## additional Br atom in a-Ti42Si8N50, avg. over cells, w/o ZPE
RPBE on rescaled r2SCAN geometries results
remark: not checked against measurements; the glass itself settled at a site, which makes this unsure; a most stable site has a host atom moved to another place, and a lower one may have been missed; an unconverged hop may be higher; leaves out a cell with no converged saddle; for H in metallic glasses such barriers are mostly above the measured ones; a learned potential made the glass
E_a,diff: 4.40 eV

## the reaction 3 MoO2Cl2(g) + 4 (CH3)2NNH2(g) → MoN(s) + 2 MoOCl3(g) + 4 HCN(g) + 4 CO(g) + 14 H2(g) + 3/2 N2(g)
rev-vdW-DF2 results
remark: this method missed its lab check, putting depositions too far uphill
ΔE_el for the reaction: 13.18 eV
reaction free energy at 200 °C with each gas at 1 bar: -2.40 eV
reaction free energy at 300 °C with each gas at 1 bar: -4.92 eV
reaction free energy at 400 °C with each gas at 1 bar: -7.49 eV

## Pt(C2H4)F5/Pt(111)
RPBE//rev-vdW-DF2 results
remark: the same calculation in rev-vdW-DF2 missed its lab check; some starts fell apart, so it may be short-lived
formation energy relative to Pt(s), CH4(g), HF(g) and H2(g): 7.03 eV

## H3PO4-induced splitting of AlCl2(H2O)-AsH2 (AlAs model cluster) at its Al–As bond under aqueous conditions, extra explicit H2O: 3, etchant: 1 mol/L, path: alternative to lowest found, mechanism: metal binds incoming group first
PBE0-D3(BJ)/SMD//B3LYP-D4 results
remark: this method missed its lab check; the metal has fewer neighbors than in many solids, so may react far more easily than its film; the metal may hold too few waters; ωB97M-V's barriers on metals are below measured ones
free energy of activation ΔG_act (25 °C, max. rise from reactants or any prior minimum): 54.8 kJ mol⁻¹

## cell of 16 CaO formula units in the NaCl structure with 1 Zn substituting for Ca, fully relaxed, space group I4mm
r2SCAN+rVV10 results
remark: not checked against measurements; functionals give different space groups
average Ca–ligand bond length: 2.377 angstrom
minimum Ca bond distance d_min: 2.351 angstrom
ECoN(Ca): 6
largest Ca displacement magnitude u_max from ideal positions: 0.03 angstrom
average Zn–ligand bond length: 2.306 angstrom
minimum Zn bond distance d_min: 2.284 angstrom

## initially bare Si(100), with buckled dimers (p(2×2)), then modified (added Br: 1.7 per nm²), recoil ejection of Br from the surface, kick along the outward normal to the Br atom, which has 1 Br-Si bond to the surface and is outermost, 1.18 nm² cell at 0 K
r2SCAN+rVV10 on r2SCAN geometries results
remark: the same calculation in r2SCAN missed its lab check on differences between elements' cohesive energies
unrelaxed removal energy of neutral Br (all atoms fixed): 3.76 eV

## trinickel silicide in Pm-3m, Fe at an interstitial site (Fe_{i})
PBEsol on r2SCAN geometries results
remark: not checked against measurements; it pushes an atom of Ni off its site
solution energy of Fe relative to bulk Fe: 4.23 eV

## hydroxylated m-HfO2(-111) with terminal and bridging OH coverages of 2.3 and 2.3 nm⁻², C atom (in C4H11HfN2; bonded to 2 H, N and Hf) of the adsorbed product of the step O-Hf(NMe2)3* → O-Hf(NMe2)(NMeCH2)* + HNMe2 (earlier: Hf(NMe2)4 binds at O-H and loses NMe2 as HNMe2), at a coverage of 0.76/nm²
HSE06 ΔSCF on r2SCAN+rVV10 geometries results
remark: not checked against measurements; the product may have lower forms
C 1s core-level shift (CLS) vs. C bonded to 3 H and N in gas-phase TDMAH, averaged over 8 such atoms: -2.28 eV

## α-cristobalite SiO2(101) with a single-silanol density of 4.9 nm⁻², reaction Sn-O-H* + SiH(NMe2)3 → Sn-O-SiH(NMe2)2* + HNMe2 (next cycle's ligand exchange; following O-H* + SnCl4 → O-SnCl3* + HCl and then O-SnCl3* + H2O → O-SnCl2(OH)* + HCl and then O-SnCl2(OH)* + H2O → O-SnCl(OH)2* + HCl and then O-SnCl(OH)2* + H2O → O-Sn(OH)3* + HCl; the grafted Sn is bonded to one O and one OH of the surface), A_cell = 1.63 nm²
HSE06-D3(BJ)//r2SCAN+rVV10 results
remark: the starting surface has a lower form
calculated pre-reaction bandgap of the thin slab with surface states included: 6.18 eV
highest occupied level of the slab relative to the vacuum level before the reaction: -8.82 eV
energy of the slab's lowest unoccupied state relative to the vacuum level before reaction: -2.64 eV
calculated thin-slab band gap including surface states at the transition state: 3.95 eV
calculated band gap of the thin slab after the reaction step (surface states included, any gas-phase product removed): 4.94 eV
highest occupied level of the slab relative to the vacuum level after the reaction and removal of any gaseous product: -6.24 eV

## NbSi2 in P6222, Mn migration by the vacancy mechanism, on Nb's site, paired with a vacancy of Nb
RPBE on r2SCAN geometries results
remark: the same calculation in r2SCAN missed its lab check; an upper bound; a lower path may be missing
diffusion activation energy at constant vacancy concentration: 4.36 eV

## In-Ga-Zn oxide (amorphous, 2:3:1 metal atomic ratio), Ga atom (with a share of the trapped electrons; neighbours O at 1.91, 1.93 and 1.98 Å; nearest metal Zn at 2.46 Å; 1.99 Å from the defect) at an O vacancy holding one H (charge -1; as H on metal; the missing O was bonded to 1 In, 2 Ga and 1 Zn; nearest metals Zn at 1.6 Å, Ga at 2.0 Å, Ga at 2.1 Å, In at 2.5 Å and Ga at 2.9 Å)
DFT (r2SCAN) results
remark: not checked against measurements; a learned potential made the glass; it may ionize in a larger cell; metals trap two of the electrons, and in HSE06 such forms are almost never as stable as charge +1; without the cell's charged background, about 0.2 eV higher per unit of positive charge; with the core hole its sign may differ
initial-state Ga 1s core-level shift (CLS) from the mean Ga binding energy in the defect-free film: -0.25 eV
initial-state ΔBE(Ga 1s) vs. the same atom without the defect: -0.29 eV

## Y/W-codoped ZrO2 in the antipolar Pbca phase, 6.25 cation% Y and 3.12 cation% W, zero external stress, random alloy modelled by one Zr29Y2WO64 SQS
DFT (LDA) results
remark: not checked against measurements
shortest pseudocubic lattice parameter: 4.998 angstrom
intermediate edge length of the pseudocubic cell: 5.042 angstrom
longest pseudocubic lattice constant: 5.217 angstrom

## amorphous HfO2 on amorphous SiO2, O atom (bonded to 1 H at 0.97 Å and 3 Hf at 2.18 to 2.33 Å; bonded to the added H; 3.2 Å into the amorphous HfO2 from the interface) at interstitial H (charge +1; 4.0 Å into the amorphous HfO2 from the interface) in a stack
PBEsol ΔSCF on HSE06 geometries results
remark: atoms' shifts narrowly missed their lab check; one small model of the interface; includes a wider rearrangement of the stack
O 1s chemical shift from the average binding energy in the bulk-like region of the amorphous HfO2 in the absence of the defect: 2.00 eV
ΔE_init(O 1s) relative to the mean binding energy inside defect-free a-HfO2: 1.32 eV
O 1s final-state shift, referenced to the mean peak position in the interior of the pristine amorphous HfO2: 0.68 eV

## tungsten disilicide in I4/mmm, Zr dissolved, Δμ_i ≤ 0 and vacancy E_f ≥ 0 as the only bounds on the rich limits, no limits from other compounds
optB86b-vdW on r2SCAN geometries results
remark: the same calculation in r2SCAN missed its lab check; may not be converged with the cell's size; this route is in doubt
equilibrium activation energy Q for diffusion via W vacancies in the W-rich limit, measured from its lowest-energy site: 9.38 eV
equilibrium E_a for W-vacancy-assisted diffusion from the ground-state site, Si-rich: 8.46 eV

## hydroxylated monoclinic ZrO2(-111), with 4.5 bridging OH per nm², C atom (bonded to 3 H and C; one of 2 alike) of intact adsorbed Hf(MeCp)2Me(OMe), coverage 0.75 per nm²
PBEsol ΔSCF on r2SCAN+rVV10 geometries results
remark: not checked against measurements
core-level C 1s binding-energy shift (relative to C bonded to 3 H and C in gaseous Hf(MeCp)2Me(OMe)): -0.77 eV

## Ni on Ti sites of the (131) twin boundary in the C54 polymorph of TiSi2, solute density 2.74 per nm², axis labels chosen so that a < b < c
DFT (r2SCAN) results
shortest Ni–Si interatomic distance: 2.33 angstrom
Bader-analysis charge state of the nickel solute (negative = electrons gained): -0.31 e
dilation normal to the GB plane relative to the clean GB: -0.01 angstrom

## hydroxylated α-Al2O3(0001), with 15.3 bridging OH per nm², reaction O-H* + AlMeCl2 → O-AlCl2* + CH4 (first ligand exchange), 1.37 nm² cell
r2SCAN+rVV10 results
highest occupied level of the slab relative to the vacuum level before the reaction: -5.57 eV
energy of the slab's lowest unoccupied state relative to the vacuum level before reaction: -0.59 eV
change in outward dipole moment per cell from the initial surface to the transition state: -1.19 e Å

## β-silicon carbide, H–B defect pair (H_{i}–B_{Si}), 3C polytype, charge 0, C3v symmetry, local vibrational mode: the highest of 2, mainly a stretch of C-H
PBEsol at r2SCAN's lattice results
mode frequency (harmonic): 3015 cm-1

## Mg3CdTe4 in P-43m, Cd-site Hf (HfCd), ordered alloy, chemical potentials referenced to the elemental phases
rev-vdW-DF2 with HSE06 band edges results
remark: not checked against measurements
E_form (E_F at midgap): 1.07 eV
lowest-formation-energy charge state at midgap: 2 e

## cleavage of the Si–Si bond in the Si cluster model Si(SiH3)2(OH)-SiH3 by aqueous OH⁻, microsolvated by 2 extra waters, 1 mol/L etchant, associative route
ωB97M-V/C-PCM//B3LYP-D4 results
remark: this method missed its lab check
relative Gibbs energy of the post-reaction complex (25 °C, separated reactants as zero): -111.3 kJ mol⁻¹

## Pd in place of one Rh atom 0.8 Å below the Si-terminated MnP-type RhSi(011) surface, axes b < a < c
rev-vdW-DF2 results
remark: this method missed its lab check on pure metals
substitutional formation energy E_form (Pd supplied by solid palladium, Rh removed to solid rhodium): 0.15 eV
energy of segregation from the corresponding site 3.3 Å deep to this site (negative if favorable): -0.22 eV

## Au at the Σ17 (530)[001] STGB in bcc Mo, one impurity atom per 0.87 nm²
DFT (r2SCAN) results
remark: this method missed its lab check
segregation energy at the preferred site with respect to the substitutional position in bulk Mo (negative = exothermic): -1.16 eV

## fluorinated anatase TiO2(101), with 5.2 terminal F and 5.2 bridging F per nm², surface Ti atom (bonded to 2 F and 4 O, and to O of the adsorbate; 1.5 Å below the adsorbate-free surface's top heavy atom) beside intact adsorbed acetic acid, at a coverage of 0.86/nm²
r2SCAN ΔSCF on r2SCAN+rVV10 geometries results
remark: its lab check passed, but had no case like this; less sure for a transition metal in a compound
Ti 2p3/2 binding energy shift relative to the substrate peak: 0.77 eV
Ti 2p3/2 initial-state shift vs. the substrate line: 0.62 eV
final-state term of ΔE_B(Ti 2p3/2) relative to the substrate peak: 0.15 eV

## reaction Al(C2H5)3* → Al(C2H5)2* + C2H5* on Al-terminated γ-TiAl(110) precovered with 3.7 N(CH3)2 per nm², slab cell with a surface area of 1.37 nm²
rev-vdW-DF2 results
remark: this method missed its lab check on clean surfaces' barriers; the barrier may be far too high, as the path may not begin at the reactant's lowest pose; the layer rearranges into a higher form than its reference, and a lower one may exist; getting through the layer probably has a higher barrier
saddle-point energy with respect to the gaseous reactant: 0.15 eV